Calculated properties

Ga4Te3Se (P3m1), +1.5% shear strain between [0001] and [11-20] / rVV10 / lowest optical phonon frequency at Γ (imaginary shown as negative): 16.49 cm⁻¹